Calculated properties

When MgAu2Ga in Fm-3m (on the lattice of MgAu2Al) is calculated with r2SCAN, the ⟨d$_{NN}$⟩ is 2.784 Å and the avg. NN distance at the Ga site (8 neighbors) is 2.784 Å.

When C13H10N4O5 in C2 (+3% biaxial strain in the (010) plane, other dimensions held) is calculated with HSE06+D3, the ⟨d$_{NN}$⟩ is 1.148 Å, the minimum first-shell distance around C is 1.080 Å and the maximum distance from C to its first-shell neighbors is 1.459 Å.

When Ni$_{3}$Pt$_{4}$Cr in I4/mmm, #139 (uniaxial strain ∥ [001]: -3.6%, transverse dimensions constant) is calculated with PBEsol, the ⟨d$_{NN}$⟩ is 2.565 Å, the minimum first-shell distance around Ni is 2.562 Å and the maximum distance from Ni to its first-shell neighbors is 2.678 Å.

We ran PBEsol on Cs4TiVF10 in C2/m (on the lattice of Rb4TiVF10) and found that its ⟨d$_{NN}$⟩ is 2.130 Å and its avg. NN distance at the Cs site (6 neighbors) is 2.784 Å.

When NbMoS4 in P-3m1 (on the lattice of NbMoSe4) is calculated with r2SCAN+rVV10, the ⟨d$_{NN}$⟩ is 2.477 Å and the avg. NN distance at the S site (3 neighbors) is 2.477 Å.

We ran r2SCAN on ordered Hf$_{0.2}$Zr$_{0.8}$N in I4/mmm, #139 (+2.4% biaxial strain parallel to (001), zero out-of-plane strain) and found that its ⟨d$_{NN}$⟩ is 2.278 Å, its minimum first-shell distance around N is 2.244 Å and its maximum distance from N to its first-shell neighbors is 2.339 Å.

When Al$_{2}$Pt$_{2}$Co in Imm2, #44 (lattice fixed to that of CoAg$_{2}$Al$_{2}$) is calculated with r2SCAN, the ⟨d$_{NN}$⟩ is 2.536 Å and the mean first-shell distance at the Pt site is 2.886 Å.

We ran PBEsol on Co$_{3}$Rh in P$\bar{6}$m2, #187 (lattice fixed to that of FeCo$_{3}$) and found that its ⟨d$_{NN}$⟩ is 2.417 Å and its avg. NN distance at the Rh site (12 neighbors) is 2.504 Å.